Calculated properties

* the reaction AlCl3* + CuCl* → AlCl4* + Cu* on Al/Cu-terminated θ-CuAl2(101): harmonic transition-state theory on rev-vdW-DF2 (remark: this method missed its lab check on barriers) common logarithm of the rate constant of the forward reaction in s⁻¹ per site, at 200 °C and unit coverages 6.9, common logarithm of the rate constant of the forward reaction in s⁻¹ per site, at 300 °C and unit coverages 7.8, common logarithm of the rate constant of the forward reaction in s⁻¹ per site, at 400 °C and unit coverages 8.4, log10 of the reverse rate constant in s⁻¹ at 300 °C, per site at unit coverages 11.4
* bond-breaking step NH3* → NH2* + hydrogen adatom on ruthenium (10-15) with a preadsorbed NH density of 8.9 nm⁻², surface cell area 1.35 nm²: harmonic transition-state theory on rev-vdW-DF2 (remark: this method missed its lab check on clean surfaces' barriers) log10(k_1/s⁻¹), forward step, T = 200 °C 2.5, log10(k_1/s⁻¹), forward step, T = 300 °C 4.5, log10(k_1/s⁻¹), forward step, T = 400 °C 5.9, log10 of the reverse rate constant in s⁻¹ at 300 °C, per site at unit coverages 0.4, log10 γ (reaction probability per gas-phase collision with the surface, no blocking by the layer, 300 °C) -5.0
* reaction Co(iPr-dad)2* → Co(iPr-dad)* + iPr-dad* on Si-terminated CoSi2(111) precovered with 16.1 Si per nm², 1.49 nm² cell, iPr-dad: 1,4-diisopropyl-1,4-diazabutadiene: harmonic transition-state theory on rev-vdW-DF2 (remark: this method missed its lab check on clean surfaces' barriers; the surface itself rearranges; only an estimate, as no saddle converged; may be too fast, as any rise to the separated fragments isn't counted) log10(k_1/s⁻¹), forward step, T = 200 °C -4.6, log10(k_1/s⁻¹), forward step, T = 300 °C -1.6, log10(k_1/s⁻¹), forward step, T = 400 °C 0.5, log10 γ at 300 °C, γ = reaction probability per gas-surface collision -8.8
* reaction Rh(cod)(Cp)* + O* → Rh(Cp)* + cyclo[CH(O)CH2CH2CHCHCH2CH2CH]* on Rh(111) precovered with 5.1 O per nm², 1.57 nm² cell, cod: 1,5-cyclooctadiene: harmonic transition-state theory on r²SCAN+rVV10//rev-vdW-DF2 (remark: the same calculation in rev-vdW-DF2 missed its lab check on clean surfaces' barriers; the barrier may be too high, as the path starts above the reactants' lowest state; only an estimate, as no saddle converged; the slab's lower magnetic state isn't used; may be too fast, as any rise to the separated fragments isn't counted) common logarithm of the rate constant of the forward reaction in s⁻¹ per site, at 200 °C and unit coverages -20.7, common logarithm of the rate constant of the forward reaction in s⁻¹ per site, at 300 °C and unit coverages -14.8, common logarithm of the rate constant of the forward reaction in s⁻¹ per site, at 400 °C and unit coverages -10.7
* the reaction Ir(CH2CHCH2)(CO)3* + H* → Ir(CO)3* + CH3CHCH2* on Ir(211) precovered with 5.5 H per nm², 1.82 nm² cell: harmonic transition-state theory on RPBE//rev-vdW-DF2 (remark: an adsorbed state may be short-lived; it may split as it lands; only an estimate, as no saddle converged; may be too fast, as any rise to the separated fragments isn't counted) common logarithm of the rate constant of the forward reaction in s⁻¹ per site, at 200 °C and unit coverages 5.1, common logarithm of the rate constant of the forward reaction in s⁻¹ per site, at 300 °C and unit coverages 6.4, common logarithm of the rate constant of the forward reaction in s⁻¹ per site, at 400 °C and unit coverages 7.3
* CH2CCH2* → CH2CCH* + H* on Pt(111): harmonic transition-state theory on rev-vdW-DF2 (remark: this method missed its lab check on barriers) log10(k_1/s⁻¹), forward step, T = 200 °C 6.2, log10(k_1/s⁻¹), forward step, T = 300 °C 7.4, log10(k_1/s⁻¹), forward step, T = 400 °C 8.2, log10 of the reverse rate constant in s⁻¹ at 300 °C, per site at unit coverages 6.2, log10 γ at 300 °C, γ = reaction probability per gas-surface collision 0.0
* Al(CH3CH(CH2)CH3)2* + CuI* → Al(CH3CH(CH2)CH3)2I* + Cu* over the η2-CuAl(001) surface terminated by Al and Cu (cell axes b < c < a): harmonic transition-state theory on RPBE//rev-vdW-DF2 common logarithm of the rate constant of the forward reaction in s⁻¹ per site, at 200 °C and unit coverages 5.7, common logarithm of the rate constant of the forward reaction in s⁻¹ per site, at 300 °C and unit coverages 7.0, common logarithm of the rate constant of the forward reaction in s⁻¹ per site, at 400 °C and unit coverages 7.8, log10 of the reverse rate constant in s⁻¹ at 300 °C, per site at unit coverages 10.2
* reaction Ru(tmm)(CO)* → Ru(CO)* + tmm* on Al/Ru-terminated RuAl(110), tmm: trimethylenemethane: harmonic transition-state theory on r²SCAN+rVV10//rev-vdW-DF2 (remark: the same calculation in rev-vdW-DF2 missed its lab check on barriers; no saddle, and the path may rise further; the slab's lower magnetic state isn't used) log10(k_1/s⁻¹), forward step, T = 200 °C 4.4, log10(k_1/s⁻¹), forward step, T = 300 °C 5.8, log10(k_1/s⁻¹), forward step, T = 400 °C 6.9, log10 of the reverse rate constant in s⁻¹ at 300 °C, per site at unit coverages 12.4
* reaction Mo((CH3)3CN)(N(CH3)2)* → Mo((CH3)3CN)* + N(CH3)2* on Mo/Si-terminated tetragonal MoSi2(110): harmonic transition-state theory on r²SCAN+rVV10//rev-vdW-DF2 (remark: the same calculation in rev-vdW-DF2 missed its lab check on barriers) log10(k_1/s⁻¹), forward step, T = 200 °C -4.0, log10(k_1/s⁻¹), forward step, T = 300 °C -1.1, log10(k_1/s⁻¹), forward step, T = 400 °C 1.0, log10 of the reverse rate constant in s⁻¹ at 300 °C, per site at unit coverages 8.7
* elementary step cyclo[CH(SiI3)CHCHCHCH]* → cyclo[CH(SiI2)CHCHCHCH]* + I* on NiSi(010) with mixed Ni/Si termination (lattice setting b < a < c): harmonic transition-state theory on rev-vdW-DF2 (remark: this method missed its lab check on barriers) log10(k_1/s⁻¹), forward step, T = 200 °C 9.0, log10(k_1/s⁻¹), forward step, T = 300 °C 9.7, log10(k_1/s⁻¹), forward step, T = 400 °C 10.1, log10 γ at 300 °C, γ = reaction probability per gas-surface collision 0.0
* reaction Al(CH3)(Cp)* → Al(CH3)* + (Cp)* on Al/Ir-terminated IrAl(110): harmonic transition-state theory on optB88-vdW//rev-vdW-DF2 (remark: the same calculation in rev-vdW-DF2 missed its lab check on barriers; an adsorbate's ring lies on the surface, and has nearly left its metal) log10(k_1/s⁻¹), forward step, T = 200 °C 9.6, log10(k_1/s⁻¹), forward step, T = 300 °C 10.3, log10(k_1/s⁻¹), forward step, T = 400 °C 10.7
* HCHO* dissociation to HCO* and H* on the Mo(110) surface at a Cp precoverage of 2.3 nm⁻², surface cell area 1.75 nm²: harmonic transition-state theory on rev-vdW-DF2 (remark: this method missed its lab check on clean surfaces' barriers) log10(k_1/s⁻¹), forward step, T = 200 °C 10.6, log10(k_1/s⁻¹), forward step, T = 300 °C 11.1, log10(k_1/s⁻¹), forward step, T = 400 °C 11.4, log10 of the reverse rate constant in s⁻¹ at 300 °C, per site at unit coverages 6.7
* dissociation of adsorbed H2 into 2 adsorbed H on Si-terminated NiSi2(111) precovered with Cl at 7.8 atoms/nm², surface cell area 1.15 nm²: harmonic transition-state theory on r²SCAN+rVV10//rev-vdW-DF2 (remark: the same calculation in rev-vdW-DF2 missed its lab check on clean surfaces' barriers; a stray imaginary mode, so a lower structure may lie near; DFT didn't follow the whole path) log10(k_1/s⁻¹), forward step, T = 200 °C -0.7, log10(k_1/s⁻¹), forward step, T = 300 °C 1.3, log10(k_1/s⁻¹), forward step, T = 400 °C 2.7, log10 of the reverse rate constant in s⁻¹ at 300 °C, per site at unit coverages 7.0, log10 γ (reaction probability per gas-phase collision with the surface, no blocking by the layer, 300 °C) -10.2
* MoCl5* → MoCl4* + Cl* step on Si-terminated Mo3Si(110) at a CH3 precoverage of 5.9 nm⁻², surface cell area 1.35 nm²: harmonic transition-state theory on optB88-vdW//rev-vdW-DF2 (remark: the same calculation in rev-vdW-DF2 missed its lab check on clean surfaces' barriers; the layer rearranges into a higher form than its reference, and a lower one may exist; may be too fast, as any rise to the separated fragments isn't counted) log10(k_1/s⁻¹), forward step, T = 200 °C 7.9, log10(k_1/s⁻¹), forward step, T = 300 °C 8.8, log10(k_1/s⁻¹), forward step, T = 400 °C 9.5, log10 γ (reaction probability per gas-phase collision with the surface, no blocking by the layer, 300 °C) 0.0
* reaction Zr(CH3)Cp2* → ZrCp2* + CH3* on Al-terminated D023-ZrAl3(110): harmonic transition-state theory on RPBE//rev-vdW-DF2 log10(k_1/s⁻¹), forward step, T = 200 °C 8.3, log10(k_1/s⁻¹), forward step, T = 300 °C 9.1, log10(k_1/s⁻¹), forward step, T = 400 °C 9.7, log10 of the reverse rate constant in s⁻¹ at 300 °C, per site at unit coverages 8.3
* the reaction NiCp(NO)* → Ni(NO)* + (Cp)* on Al-terminated Ni2Al3(10-11): harmonic transition-state theory on optB88-vdW//rev-vdW-DF2 (remark: the same calculation in rev-vdW-DF2 missed its lab check on barriers; it probably has a faster way to split; no saddle, and the path may rise further) log10(k_1/s⁻¹), forward step, T = 200 °C 10.1, log10(k_1/s⁻¹), forward step, T = 300 °C 10.6, log10(k_1/s⁻¹), forward step, T = 400 °C 11.0, log10 γ at 300 °C, γ = reaction probability per gas-surface collision 0.0
* the reaction Co(CO)3(NO)* → Co(CO)3* + NO* on Al/Co-terminated CoAl(110) precovered with 4.4 CH3 per nm², 0.91 nm² cell: harmonic transition-state theory on r²SCAN+rVV10//rev-vdW-DF2 (remark: the same calculation in rev-vdW-DF2 missed its lab check on clean surfaces' barriers; the layer rearranges into a higher form than its reference, and a lower one may exist; the barrier may be too high, as the path starts above the reactants' lowest state; the saddle has no imaginary mode on a rigid slab; the energy of spin polarization is rev-vdW-DF2's; the slab's lower magnetic state isn't used; may be too fast, as any rise to the separated fragments isn't counted) log10(k_1/s⁻¹), forward step, T = 200 °C 4.2, log10(k_1/s⁻¹), forward step, T = 300 °C 5.8, log10(k_1/s⁻¹), forward step, T = 400 °C 6.8
* decomposition of surface-bound SiF3CH3 to surface-bound SiF2CH3 and F on Si-terminated ZrSi2(021) (c < a < b): harmonic transition-state theory on optB88-vdW//rev-vdW-DF2 (remark: the same calculation in rev-vdW-DF2 missed its lab check on barriers; DFT didn't follow the whole path) log10(k_1/s⁻¹), forward step, T = 200 °C 7.1, log10(k_1/s⁻¹), forward step, T = 300 °C 7.9, log10(k_1/s⁻¹), forward step, T = 400 °C 8.4, log10 of the reverse rate constant in s⁻¹ at 300 °C, per site at unit coverages 3.2, log10 γ at 300 °C, γ = reaction probability per gas-surface collision -4.6
* surface reaction AlH(CH3)2Cl(ads) + TiCl3(ads) → Ti(CH3)Cl3(ads) + AlH(CH3)Cl(ads) on Al-terminated Al3Ti(110): harmonic transition-state theory on RPBE//rev-vdW-DF2 (remark: a lower path, on which other bonds change too, may exist) common logarithm of the rate constant of the forward reaction in s⁻¹ per site, at 200 °C and unit coverages 1.6, common logarithm of the rate constant of the forward reaction in s⁻¹ per site, at 300 °C and unit coverages 3.4, common logarithm of the rate constant of the forward reaction in s⁻¹ per site, at 400 °C and unit coverages 4.7, log10 of the reverse rate constant in s⁻¹ at 300 °C, per site at unit coverages 0.6
* the reaction SiBrI3* → SiI3* + Br* on Si-terminated C49-TiSi2(021) (axes a < c < b): harmonic transition-state theory on RPBE//rev-vdW-DF2 (remark: a lower path, on which other bonds change too, may exist; further bonds break past the saddle; the reactant is unbound in this method, so this means little) log10(k_1/s⁻¹), forward step, T = 200 °C 6.5, log10(k_1/s⁻¹), forward step, T = 300 °C 7.6, log10(k_1/s⁻¹), forward step, T = 400 °C 8.4
* SiIN(C(CH3)(NCH3))(CH3)* → SiN(C(CH3)(NCH3))(CH3)* + I* over ScSi(010), Sc/Si termination, axes c < a < b: harmonic transition-state theory on rev-vdW-DF2 (remark: this method missed its lab check on barriers) log10(k_1/s⁻¹), forward step, T = 200 °C 12.2, log10(k_1/s⁻¹), forward step, T = 300 °C 12.3, log10(k_1/s⁻¹), forward step, T = 400 °C 12.3, log10 of the reverse rate constant in s⁻¹ at 300 °C, per site at unit coverages 0.7